Calculated properties

DFT-PBEsol run on LiNO2 (space group Amm2) finished: average volume per atom = 12.4 Å³ per atom
AM05 run on ScTiFe4 (space group F-43m) (remark: doubtful: it includes the strain energy of another functional's geometry) finished: formation energy per atom = -0.25 eV/atom
r²SCAN+SOC run on Pd3Zr3TiHf2Mg3 (space group Cmm2) finished: average DOS within approximately ±0.4 eV of the Fermi level = 0.573 states/eV per atom, energy relative to the composition-weighted average of MgHfZrPd and MgTiZrPd in their P4mm forms = 6.763 meV/atom
DFT-HSE06 run on Bi3Al3Cd2ZnSe3 (space group Cm) finished: calculated band-gap energy = 0.31 eV